a-SiO2 (4.1 Si-CH3/nm²), reaction Mo(PhEt)2 → Mo(PhEt)* + PhEt (Mo(PhEt)2 = bis(ethylbenzene)molybdenum), 1.45 nm² supercell / HSE06-D3(BJ)//r²SCAN+rVV10 (remark: r2SCAN+rVV10 missed its lab check on barriers; a higher saddle may lie on the way; a lower path may exist; an unconfirmed saddle; may include the release of crowding strain; one patch of a glass that a learned potential made; the slab may have a lower form) / transition-state energy relative to the adsorbed state 1.87 eV / ETS − E(separated reactants) 1.04 eV
TiN(111), with a full layer of O in the places of the next N, and H on one O in three, carrying the product of O-H* + Mo(NMe2)4 → O-Mo(NMe2)3* + HNMe2, reaction Mo(NMe2)3* + H2 → MoH(NMe2)2* + HNMe2, 0.93 nm² supercell / optB88-vdW//r²SCAN+rVV10 (remark: not checked against measurements; the precursor's own reaction is doubtful) / transition-state energy relative to the adsorbed state 1.76 eV / ETS − E(separated reactants) 1.60 eV / reaction energy to the fully separated products, referenced to the separated reactants 0.64 eV
Cl-terminated monoclinic HfO2(-111) (2.3 terminal and 6.9 bridging Cl nm⁻²), reaction Ru(tmm)(CO)3 → Ru(tmm)(CO)2* + CO (Ru(tmm)(CO)3 = tricarbonyl(trimethylenemethane)ruthenium), 1.31 nm² supercell / rev-vdW-DF2//r²SCAN+rVV10 (remark: r2SCAN+rVV10 missed its lab check on barriers; includes the strain of a crowded layer) / transition-state energy relative to the adsorbed state 1.85 eV / ETS − E(separated reactants) 1.42 eV